r²SCAN run on potassium dithionate in P321 (remark: has imaginary modes) finished: lowest phonon frequency ω_min (imaginary shown as negative) = -28 1/cm, maximum phonon frequency = 1286 1/cm, highest long-wavelength LO phonon frequency ω_LO = 1286 1/cm
r²SCAN run on Ag5Cl2F3 in C2/m (remark: has imaginary modes) finished: lowest phonon frequency ω_min (imaginary shown as negative) = -12 1/cm, maximum phonon frequency = 306 1/cm, highest long-wavelength LO phonon frequency ω_LO = 306 1/cm
r²SCAN run on cubic perovskite lead hafnate (remark: has imaginary modes) finished: lowest phonon frequency ω_min (imaginary shown as negative) = -171 1/cm, maximum phonon frequency = 856 1/cm, highest long-wavelength LO phonon frequency ω_LO = 686 1/cm
r²SCAN run on VTaO5 in Pnma (remark: has imaginary modes) finished: lowest phonon frequency ω_min (imaginary shown as negative) = -21 1/cm, maximum phonon frequency = 1072 1/cm, highest long-wavelength LO phonon frequency ω_LO = 1072 1/cm
r²SCAN run on Y5As2O10Br in C2/m (remark: has imaginary modes) finished: lowest phonon frequency ω_min (imaginary shown as negative) = -21 1/cm, maximum phonon frequency = 792 1/cm, highest long-wavelength LO phonon frequency ω_LO = 792 1/cm
r2SCAN+U+rVV10 run on Cr2In3Cl9 in P6_3/mmc (remark: has imaginary modes) finished: lowest phonon frequency ω_min (imaginary shown as negative) = -22 1/cm, maximum phonon frequency = 377 1/cm
r2SCAN+rVV10 run on In3HfF7 in Cm (remark: has imaginary modes) finished: lowest phonon frequency ω_min (imaginary shown as negative) = -57 1/cm, maximum phonon frequency = 589 1/cm, highest long-wavelength LO phonon frequency ω_LO = 587 1/cm
r²SCAN run on indium sulfide in C2/m (remark: has imaginary modes) finished: lowest phonon frequency ω_min (imaginary shown as negative) = -62 1/cm, maximum phonon frequency = 373 1/cm, highest long-wavelength LO phonon frequency ω_LO = 373 1/cm
r²SCAN run on ordered Ba0.8Sr0.2SnO3 in P4/mmm (remark: has imaginary modes) finished: lowest phonon frequency ω_min (imaginary shown as negative) = -92 1/cm, maximum phonon frequency = 796 1/cm, highest long-wavelength LO phonon frequency ω_LO = 796 1/cm
r²SCAN run on CuNbF6 in Fm-3m (remark: has imaginary modes) finished: lowest phonon frequency ω_min (imaginary shown as negative) = -55 1/cm, maximum phonon frequency = 666 1/cm, highest long-wavelength LO phonon frequency ω_LO = 640 1/cm
r²SCAN run on Ba3Bi2O8 in R-3m (remark: has imaginary modes) finished: lowest phonon frequency ω_min (imaginary shown as negative) = -84 1/cm, maximum phonon frequency = 715 1/cm, highest long-wavelength LO phonon frequency ω_LO = 714 1/cm
r2SCAN+U run on SnMoF5 in C2/c (remark: has imaginary modes) finished: lowest phonon frequency ω_min (imaginary shown as negative) = -73 1/cm, maximum phonon frequency = 571 1/cm